PBE run on tetragonal Mn2FeCo intermetallic [P4mm], (110)-plane biaxial strain: -1.5% finished: relative change in the (110) interplanar spacing = 0.997 %
MACE-MPA-0 (machine-learned potential) run on monoclinic LaScTa2O8 (lanthanum scandium tantalum oxide) [Cm] finished: mean atomic volume = 13.9 Å3/atom
PBE+D3(BJ) run on orthorhombic aluminum oxychloride [Pmmn], ε_[100] = -1%, uniaxial (remark: without LO-TO splitting) finished: highest Γ-point phonon frequency = 791 cm^-1
HSE06 run on monoclinic W2Mo2Se7Te [Pm] finished: calculated smallest direct gap = 1.367 eV
PBEsol run on ScMg2Se3F [P-6m2], +3% biaxial strain in the (0001) plane, other dimensions held (remark: without LO-TO splitting) finished: highest Γ-point phonon frequency = 324 cm^-1
r²SCAN run on ZnRh2O4 [Fd-3m] finished: electron effective mass m* = 0.54 m_e
PBEsol run on tetragonal Cu2TlTe2 (copper thallium telluride) [I4/mmm] finished: DOS near EF (about ±0.2 eV) = 0.322 states/eV per atom, free-carrier plasma energy averaged over all directions = 3.690 eV, ab-plane unscreened plasma frequency = 4.242 eV, Drude plasma energy ħω_p along the c axis = 2.203 eV, ρ × λ (directional average) = 23.13 10⁻¹⁶ Ω m², basal-plane ρλ = 17.41 10⁻¹⁶ Ω m²
GFN1-xTB (tight binding) run on GeSi2 [C2/m], +1.2% uniaxial strain along [100] finished: lowest q = 0 optical phonon frequency ν_opt (minus sign if imaginary) = 87.75 cm^-1